Relaxed structures from a DFT study of the ligand transfer F* + TiCl4 → Cl* + TiFCl3, which hands Cl to a top La atom (originally bonded to 9 F) on LaF3(0001)

They can include metastable forms and reference structures, such as a clean host or a free molecule. Learned potentials proposed many of the starting structures, and made any amorphous part.

A slab (Cl4F81La27Ti), relaxed in r2SCAN+rVV10 with the first 24 atoms held:
113
Lattice="12.3864 0 0 6.1932 10.727 0 0 0 27.5" pbc="T T F"
F 9.851 0.834 6.003
F 6.738 0.966 6.004
F 1.99 1.778 6.003
F 3.66 4.408 6.004
F 12.938 4.535 6
F 8.18 5.353 6.004
F 9.845 7.982 6
F 6.738 8.114 6.003
F 14.376 8.937 6
F 10.323 3.577 6.57
F 16.513 7.152 6.57
F 10.322 10.725 6.57
F 0 0 7.025
F 6.193 3.575 7.03
F 12.386 7.151 7.018
La 8.314 2.275 7.205
La 4.007 2.389 7.205
La 12.455 2.486 7.204
La 14.505 5.848 7.205
La 10.198 5.968 7.205
La 6.259 6.062 7.205
La 8.312 9.424 7.204
La 16.392 9.543 7.204
La 12.455 9.638 7.205
F 8.262 0 8.04
F 2.063 3.573 8.04
F 8.253 7.152 8.029
F 2.298 0.914 8.407
F 5.85 1.123 8.416
F 10.436 1.521 8.397
F 8.487 4.499 8.404
F 12.026 4.702 8.403
F 4.251 5.107 8.412
F 14.68 8.08 8.385
F 5.85 8.28 8.407
F 10.436 8.675 8.403
F 8.049 2.228 9.611
F 12.626 2.279 9.593
F 4.097 2.654 9.596
F 14.233 5.803 9.582
F 6.458 5.884 9.625
F 10.237 6.221 9.61
F 8.071 9.343 9.63
F 12.626 9.438 9.605
F 16.48 9.783 9.618
F 4.136 0.016 10.326
F 10.321 3.569 10.324
F 4.126 7.136 10.302
La 2.102 1.188 10.832
La 10.312 1.231 10.819
La 12.361 4.743 10.821
La 4.114 4.793 10.848
La 8.307 4.759 10.834
La 6.151 8.304 10.839
La 14.483 8.319 10.797
La 10.307 8.396 10.839
La 6.172 1.176 10.865
F 12.362 7.147 11.009
F 6.205 10.708 11.049
F 6.198 3.596 11.098
F 14.445 3.577 11.174
F 14.457 10.713 11.173
F 8.25 7.158 11.273
F 4.076 2.102 12.047
F 12.164 2.596 12.045
F 14.733 6.058 12.02
F 8.519 2.491 12.085
F 10.314 5.603 12.059
F 5.864 6.151 12.094
F 16.457 9.133 12.104
F 8.611 9.727 12.108
F 12.102 9.754 12.085
F 10.706 0.801 13.138
F 13.896 8.148 13.131
F 1.796 1.299 13.271
F 6.291 1.609 13.283
F 4.102 4.521 13.319
F 7.983 4.927 13.264
F 12.57 5.016 13.266
F 10.441 8.008 13.272
F 6.452 8.548 13.285
F 10.274 3.477 13.715
F 4.251 0.033 13.847
F 16.46 7.185 13.85
F 14.453 10.709 14.183
La 14.443 6.065 14.428
La 4.108 2.333 14.477
La 8.227 2.448 14.516
La 12.259 2.363 14.451
La 10.303 5.767 14.466
La 6.146 6.115 14.481
La 12.354 9.407 14.493
La 16.573 9.535 14.503
La 8.427 9.634 14.508
F 14.398 3.617 14.795
F 6.126 3.734 14.926
F 8.283 7.176 14.874
F 6.284 10.72 15.044
F 12.316 7.037 15.082
F 10.187 1.432 15.54
F 14.694 8.362 15.513
F 2.602 0.934 15.687
F 11.782 4.315 15.68
F 8.755 4.463 15.696
F 5.655 8.094 15.722
F 10.334 8.914 15.709
F 4.077 5.386 15.785
Cl 6.217 0.972 16.28
F 3.962 3.143 16.96
Ti 4.028 4.773 17.694
Cl 14.433 5.852 17.66
Cl 6.087 5.658 17.763
Cl 3.93 4.176 19.799

A slab (Cl4F81La27Ti), relaxed in r2SCAN+rVV10 with the first 24 atoms held:
113
Lattice="12.3864 0 0 6.1932 10.727 0 0 0 27.5" pbc="T T F"
F 9.851 0.834 6.003
F 6.738 0.966 6.004
F 1.99 1.778 6.003
F 3.66 4.408 6.004
F 12.938 4.535 6
F 8.18 5.353 6.004
F 9.845 7.982 6
F 6.738 8.114 6.003
F 14.376 8.937 6
F 10.323 3.577 6.57
F 16.513 7.152 6.57
F 10.322 10.725 6.57
F 0 0 7.025
F 6.193 3.575 7.03
F 12.386 7.151 7.018
La 8.314 2.275 7.205
La 4.007 2.389 7.205
La 12.455 2.486 7.204
La 14.505 5.848 7.205
La 10.198 5.968 7.205
La 6.259 6.062 7.205
La 8.312 9.424 7.204
La 16.392 9.543 7.204
La 12.455 9.638 7.205
F 14.449 3.579 8.013
F 8.26 7.154 8.012
F 14.449 10.722 8.008
F 2.255 0.897 8.394
F 5.845 1.163 8.427
F 10.476 1.504 8.4
F 8.464 4.473 8.418
F 12.023 4.727 8.416
F 4.275 5.087 8.402
F 14.658 8.056 8.399
F 5.851 8.329 8.397
F 10.47 8.67 8.423
F 8.168 2.106 9.613
F 12.639 2.387 9.609
F 3.939 2.599 9.606
F 14.295 5.749 9.604
F 6.474 6.006 9.595
F 10.2 6.195 9.619
F 8.14 9.309 9.638
F 12.663 9.524 9.622
F 16.369 9.758 9.607
F 4.143 0.011 10.397
F 10.294 3.568 10.441
F 4.143 7.138 10.369
F 6.178 3.572 10.63
La 2.1 1.212 10.811
La 10.289 1.201 10.824
La 12.362 4.726 10.85
La 4.086 4.775 10.805
La 8.269 4.792 10.84
La 6.194 8.292 10.809
La 14.502 8.348 10.812
F 6.198 10.714 10.794
La 6.219 1.154 10.854
F 12.389 7.163 10.905
La 10.285 8.377 10.873
F 14.435 3.595 11.194
F 8.273 7.158 11.223
F 14.44 10.695 11.251
F 4.363 2.135 12.096
F 12.066 2.37 12.089
F 8.227 2.657 12.097
F 10.481 5.7 12.099
F 5.915 5.856 12.061
F 14.64 6.238 12.066
F 16.677 9.249 12.077
F 12.038 9.577 12.117
F 8.483 9.873 12.158
F 2.018 1.793 13.149
F 9.859 0.853 13.159
F 3.795 4.482 13.208
F 8.179 5.2 13.239
F 6.731 8.135 13.158
F 12.764 4.728 13.288
F 10.116 8.069 13.349
F 14.295 8.636 13.274
F 6.527 1.038 13.373
F 10.289 3.483 13.743
F 4.245 7.191 13.741
F 18.567 10.721 14.015
F 4.086 0.026 14.094
F 6.179 3.598 14.292
La 8.331 2.314 14.501
La 3.994 2.413 14.461
La 12.416 2.444 14.495
La 10.278 5.778 14.508
La 6.228 6.049 14.456
La 14.63 6.024 14.455
La 16.472 9.529 14.475
La 12.373 9.567 14.496
La 8.208 9.496 14.551
F 12.404 7.117 14.675
F 14.428 10.651 15.134
F 14.467 3.697 15.183
F 8.297 7.106 15.18
F 1.975 1.012 15.515
F 10.518 1.379 15.544
F 5.958 8.455 15.544
F 8.587 4.361 15.641
F 4.314 5.27 15.609
F 11.779 4.4 15.708
F 15.039 7.98 15.684
F 10.367 8.735 15.787
Cl 5.806 1.285 16.376
F 12.386 8.972 17.055
Cl 10.467 6.423 17.748
Ti 10.726 8.61 17.734
Cl 8.673 9.573 17.814
Cl 11.269 9.072 19.803
